Computed values

When Mg at the Σ11 (332)[1-10] symmetric tilt grain boundary in fcc Al (0.89 solute atoms per nm²) is calculated with r2SCAN (remark: this method missed its lab check), the lowest segregation energy E_seg,min with respect to the most stable solute site in bulk Al (negative if bound) is -0.25 eV.